DFT results

* YSc$_{2}$Ge (Cmcm, #63): DFT (r2SCAN) density 4.32 g/cm³, energy above competing phases 37 meV/atom, cohesive energy 4.62 eV/atom, states at Fermi level 0.59 per eV per atom